Crystal, Space group, Theory, Result
Ag3TaSe2Te2, Cmm2, PET-OMAD-S (machine-learned potential), E_f -0.26 eV atom⁻¹
AlZn, I41/amd, DFT-r2SCAN, phonon-limited basal-plane resistivity at 300 K 3.340 μΩ-cm; phonon-induced electrical resistivity in the c direction at 300 K 3.918 μΩ-cm; electron-phonon coupling constant λ 0.433; electronic mean free path at T = 300 K 18.15 nm
Sc4PtIr3, I4/mmm, DFT-PBEsol, second-order elastic constant C33 219.6 GPa; second-order elastic constant C44 81.86 GPa; Poisson's ratio ν_H in the Hill approximation 0.348; longitudinal wave speed c_L in a polycrystal 4.593 km s⁻¹; transverse sound velocity v_t of the polycrystalline aggregate 2.217 km s⁻¹; Debye temperature Θ_D from the average sound velocity 291.5 K
La2CuSi, Fm-3m, MACE-MPA-0 (machine-learned potential), longitudinal wave speed c_L in a polycrystal 3.560 km s⁻¹; transverse sound velocity v_t of the polycrystalline aggregate 1.643 km s⁻¹; Debye temperature Θ_D from the average sound velocity 188.5 K
AgZnSO4F, C2/c, DFT-HSE06, cell volume per atom 12.5 Å^3/atom
Ba4FeCoO6, C2/m, DFT-PBEsol, K_0 98 GPa
MgCu2S2, P-3m1, PET-OMAD-S (machine-learned potential), cell volume per atom 15.1 Å^3/atom
W2GeSi, Fm-3m, MS2, cell volume per atom 14.4 Å^3/atom